compound & space group & case & theory & remark & result \\
\hline
(101) ZnF$_2$ surface & - & reaction ZnCl* + F* + HCl(g) → ZnCl2* + HF(g) at a top Zn atom (originally bonded to 5 F), surface area of 1.32 nm² per cell & rev-vdW-DF2//r2SCAN+rVV10 & not checked against measurements; a state may be metastable & ligand uptake energy (negative = exothermic) -0.29 eV \\
zircon-type ZrSiO$_4$ & - & P$_{Si}$ defect, charge -1, Cs symmetry, atom: the defect's P, with 3 O and 1 Si as neighbours & r²SCAN & - & on-site force constant along the stiffest axis (all other atoms fixed) 60.3 eV/Å²; intermediate principal value of the onsite force-constant tensor Φ$_{ii}$ (all other atoms clamped) 38.8 eV/Å²; smallest eigenvalue of the on-site force-constant matrix with all other atoms held fixed 36.3 eV/Å² \\
α-cristobalite SiO$_2$(101) surface with 4.9 single silanol groups per nm² & - & C atom (in C3NiO3; bonded to O and Ni; one of 3 alike) of the adsorbed product of the step Ni(CO)4 → Ni(CO)3* + CO, at a coverage of 0.61/nm² & r2SCAN on r2SCAN+rVV10 geometries & the product may have lower forms & atoms-in-molecules (AIM) charge on C in the ground state 0.97 e; range of initial-state C 1s core-level shifts among like atoms (max − min) 0.20 eV \\
NiAl & Pm-3m & free-standing 2.33 nm diameter [100] nanowire, 104 atoms per repeat, as Al52Ni52 & r²SCAN & - & average change in bond distances from the unrelaxed bulk cut to the optimized geometry -0.5 %; maximum transverse internuclear separation d$_{max}$ in the wire 22.8 Å \\